DFT results

strained cells' stresses (r2SCAN+rVV10) gives MgAs₂P₂ (P4₁2₁2) (temperature: 900, bands: hse06, carriers: electrons, doping: 19) a longitudinal modulus M passed to AMSET of 108 GPa.
r2SCAN meta-GGA predicts that T′-La2PdO4 (I4/mmm) has a difference in reflectivity between polarization directions at a wavelength of 633 nm of 4 points, a mean interband contribution to Im ε between 800 and 2500 nm of 0.6, a volume-normalized absorption cross-section of a small spherical particle in water, averaged over λ = 700–1350 nm of 4.2 μm² per μm³ and a volume-normalized absorption cross-section of a small spherical particle in water, averaged over λ = 400–700 nm of 3.4 μm² per μm³.
strained cells' stresses (r2SCAN+rVV10) gives Ag2CdGeTe4 (I-4) (temperature: 600, bands: hse06, carriers: electrons, doping: 19) a longitudinal modulus M passed to AMSET of 64 GPa.
r2SCAN meta-GGA predicts that CaLaAgS₃ (Pnma) has a total magnetic moment per atom of 0.00 μ_B/atom.
r2SCAN meta-GGA gives ScMg8N2 (P-3m1) an atomic volume of 18.4 Å³/atom.
HSE06 hybrid DFT gives barium germanate (P6₃cm) an atomic volume of 14.3 Å³/atom.
HSE06 hybrid DFT gives MgAl₂SiP₄ (Pmn2₁) an atomic volume of 20.7 Å³/atom.
r2SCAN+DMFT at 600 K with no U on the anions predicts that Ni₃O₄ (Cmmm) (double counting: following, bands: r2scan, kelvin: 600, wavelength: 633) (remark: as a metal, which may be false) has a PM-state gap in the DMFT optical-response calculation of 0.0 eV and a R(633 nm) from DMFT of 26 %.
r2SCANh predicts that KHI₂ (C2/m) has a heat of formation of -0.83 eV per atom.
r2SCAN meta-GGA predicts that Mg₃Ga₈Se₉S₆ (P1) has an atomic volume of 24.3 Å³/atom.
r2SCAN meta-GGA gives a (001)-oriented Cd₂AuAlS₄ surface (I4̄2m) a surface energy per unit area of 0.47 J m-2.
r2SCAN+U gives Be₁₅CrO₁₆ (P4̄m2) a heat of formation of -2.96 eV per atom.
r2SCAN meta-GGA predicts that Mg2AgIn (P4/mmm) (spin-orbit: if heavy) has a ρ(300 K) for 8 nm × 8 nm wire (r2SCAN, SOC-corrected where applicable) of 13.8 micro-ohm cm.
strained cells' levels (r2SCAN, without spin-orbit coupling) predicts that rubidium auride (Fm3̄m) (temperature: 300, bands: hse06, carriers: holes, doping: 19) has a deformation potential constant for holes of 0.5 eV.
r2SCAN meta-GGA predicts that Ba3SiO (R-3c) has a theoretical density of 4.91 g/cm3, an energy relative to competing phases of -23 meV per atom and a cohesive energy of the solid of 4.12 eV per atom.
r2SCAN+rVV10 gives InGaSe3 (C2/m) an atomic volume of 25.0 Å³/atom.
Boltzmann equation in PET-MAD, on a structure that the potential relaxed and DFT didn't predicts that Tl₃AsS₃ (P2₁3) (temperature: 300) has a ratio of coherences' conductivity κC to total lattice thermal conductivity at room temperature (Boltzmann equation, machine-learned force field) of 50.97 %, a MLIP-BTE ratio of four-phonon to total scattering for heat-conducting modes at room temperature of 18.7 %, a phonon mean free path at which the normalized cumulative κL reaches 0.5 (BTE with an MLFF, T = 300 K) of 5.3 nm, a 300 K lattice thermal conductivity (LTC) along a from the Peierls–Boltzmann equation using a machine-learned potential of 0.32 W m-1 K-1, a lattice thermal conductivity along the b axis at room temperature from the Boltzmann transport equation with a machine-learning potential of 0.32 W m-1 K-1 and a lattice thermal conductivity along the c axis at room temperature (BTE, MLIP) of 0.32 W m-1 K-1.
r2SCAN+rVV10 gives ordered RbIn₀.₅Ga₀.₅Te₂ (I4̄2m) a heat of formation of -0.87 eV per atom.
r2SCAN meta-GGA gives the (010) surface of Li4Ag3Se (Cmcm) a surface energy per unit area of 0.60 J m-2.
r2SCAN meta-GGA predicts that Sc3TiN4 (Pm-3m) (spin-orbit: if heavy) has a lowest principal value of ρe-ph at room temperature from r2SCAN with any correction for spin-orbit interaction of 28.30 micro-ohm cm, a ratio of worst-direction to best-direction resistivity in r2SCAN, after any SOC correction of 1.00, an electron-phonon resistivity at 77 K in the Ziman approximation of 2.24 micro-ohm cm, a r2SCAN phonon-limited temperature coefficient of resistivity α at room temperature with any correction for spin-orbit coupling of 0.436 % per K, a τ_Drude (300 K, r2SCAN, SOC-corrected where applicable) of 8.8 fs and a plasma frequency (r2SCAN, with any SOC correction) of 4.43 eV.
r2SCAN meta-GGA gives ScZr₂N₃ (Immm) an unscreened plasma frequency ωp from the r²SCAN functional of 6.94 eV, a 300 K resistivity of 8-nm-wide square nanowires calculated with the r²SCAN functional of 20.2 micro-ohm cm, a phonon-limited resistivity at 77 K from the Ziman formula (r2SCAN) of 0.82 micro-ohm cm, a Drude relaxation time at room temperature (r2SCAN) of 7.8 fs, a temperature coefficient of the phonon-limited resistivity at room temperature of 0.462 % per K and a resistivity anisotropy ρ_max/ρ_min (r2SCAN) of 1.42.
Boltzmann transport at a constant relaxation time (r2SCAN's bands fitted to HSE06's, with spin-orbit coupling) gives β-lithium nitride (P6₃/mmc) (temperature: 600, bands: hse06, doping: 21) a p-type power factor maximised over carrier concentration at 600 K for a 10 fs scattering time of 35.3 μW/(cm K²), a p-type PF_max (best axis, 600 K, τ = 10 fs) of 44.5 μW/(cm K²) and a best-to-worst-axis S²σ ratio at 600 K, at the hole concentration that maximizes the best-axis S²σ of 2.7.
r2SCAN meta-GGA predicts that the (100) surface of SrGe7N10 (Pc) (remark: may be polar) has a surface energy per unit area of 1.68 J m-2.
r2SCAN meta-GGA gives a (001)-oriented Sm₃Si₆N₁₁ surface (P4bm) (remark: may be polar) a surface energy per unit area of 2.25 J m-2.